compound, system, theory, remark, result
Hf_Zn with added H near the a-Al₂O₃/a-InGaZn₄O₇ interface, "2.3 Å deep in a-InGaZn₄O₇, measured from interface 1", HSE, one site in one model; the glass itself may hold the carrier; this method missed its lab check, Fermi level above the amorphous InGaZn₄O₇ VBM at which charge states +3 and +1 have equal formation energy 2.26 eV
an O vacancy near the interface of amorphous HfO2 on amorphous InGaZn4O7, 0.6 Å into the amorphous InGaZn4O7 from interface 1, HISS, one site in one model; a metastable level in HSE06; the glass itself may hold the carrier; the same calculation in HSE06 missed its lab check, Fermi level above the amorphous InGaZn₄O₇ VBM at which charge states +1 and 0 have equal formation energy 3.15 eV